Computed values

CoY2Zn2 [Immm], at 15 GPa
functional: r2SCAN meta-GGA
calculated band gap: 0.00 eV

SbTi2 [P63/mmc]
functional: HSE06 hybrid DFT
calculated band gap: 0.00 eV

Au2MgY [P63/mmc]
functional: r2SCAN meta-GGA
calculated band gap: 0.00 eV

Re [P63/mmc]
functional: HSEsol
calculated band gap: 0.00 eV
experiment: Re (phase not stated): band gap = 0 eV (a metal, no gap)